Calculated properties

With rev-vdW-DF2, we obtain for chlorine transfer to the surface (NiCl2* → NiCl* + Cl*) on Si-terminated NiSi2(111) with an initial Si adatom density of 15.6 nm⁻² (lateral cell area: 1.15 nm²) (remark: this method missed its lab check on clean surfaces' barriers) a transition-state energy referenced to the vapour-phase reactant of -3.14 eV and a TS energy shift, covered minus clean surface, gas-referenced of -0.01 eV. With harmonic transition-state theory on rev-vdW-DF2, we obtain for the decomposition of chemisorbed or physisorbed SiH2I to surface-bound SiHI and H on Si/Ti-terminated Ti5Si3(0001) (remark: this method missed its lab check on barriers; the program warned about an electronic state) a log10 kf(200 °C) in s⁻¹ of 9.4, a log10 kf(300 °C) in s⁻¹ of 10.1, a log10 kf(400 °C) in s⁻¹ of 10.5 and a log10 of the reverse rate constant in s⁻¹ at 300 °C, per site at unit coverages of 2.6.